{"formula": "PtCoGe4", "sg": "R-3m", "case": "point defect Ga_Pt, site fraction 1/4", "xc": "r²SCAN", "density of states N(E) averaged over approximately EF ± 0.4 eV [states/eV per atom]": 0.348}
{"formula": "Y2TaNbSi2", "sg": "P-4m2", "xc": "LDA", "density of states N(E) averaged over approximately EF ± 0.4 eV [states/eV per atom]": 0.791}
{"formula": "SnSiGe2", "sg": "P3m1", "case": "point defect Ge_Si⁰ (next to 1 Ge and 3 Sn), 32 atoms per supercell", "xc": "PBEsol+D3(BJ)", "density of states N(E) averaged over approximately EF ± 0.4 eV [states/eV per atom]": 0.108}
{"formula": "B1 HfC", "case": "point defect Pt_Hf, site fraction 1/16", "xc": "optPBE-vdW", "density of states N(E) averaged over approximately EF ± 0.4 eV [states/eV per atom]": 0.145}
{"formula": "V3Ta2Hf2C7", "sg": "R3m", "case": "point defect Ti_V (site 3 of 3), 11.1% Ti doping", "xc": "r2SCAN+SOC", "density of states N(E) averaged over approximately EF ± 0.4 eV [states/eV per atom]": 0.354}
{"formula": "Ca2RuIr3Si4", "sg": "P-4m2", "case": "Y substituting for Ca, 1 in 8", "xc": "HSE", "density of states N(E) averaged over approximately EF ± 0.4 eV [states/eV per atom]": 0.333}
{"formula": "ZrHfSi2", "sg": "Amm2", "case": "point defect Ga_Si (next to 4 Hf, 2 Si and 3 Zr), site fraction 1/12", "xc": "GGA-PBEsol", "density of states N(E) averaged over approximately EF ± 0.4 eV [states/eV per atom]": 0.294}
{"formula": "Ti2Zr3N5", "sg": "C2/m", "case": "point defect W_Zr (site 1 of 2), site fraction 1/15", "xc": "HSE", "density of states N(E) averaged over approximately EF ± 0.4 eV [states/eV per atom]": 0.301}
{"formula": "LaMg2", "sg": "P63/mmc", "xc": "GGA-PBEsol", "density of states N(E) averaged over approximately EF ± 0.4 eV [states/eV per atom]": 1.079}
{"formula": "NiTeO2", "sg": "R-3m", "case": "neutral Te-on-Ni antisite, 32-atom cell", "xc": "r²SCAN", "density of states N(E) averaged over approximately EF ± 0.4 eV [states/eV per atom]": 0.173, "spin polarisation near the Fermi level [%]": 3.45, "largest local spin magnetic moment μ_spin [Bohr magnetons]": 1.647}
{"formula": "Al3CuAgPt", "sg": "Pmm2", "xc": "GGA-PBEsol", "density of states N(E) averaged over approximately EF ± 0.4 eV [states/eV per atom]": 0.396}
{"formula": "W2TaS6", "sg": "Cm", "case": "point defect Va_S⁰ (site 2 of 6), 27 atoms per supercell", "xc": "r2SCAN+D3(BJ)-ATM", "density of states N(E) averaged over approximately EF ± 0.4 eV [states/eV per atom]": 0.301}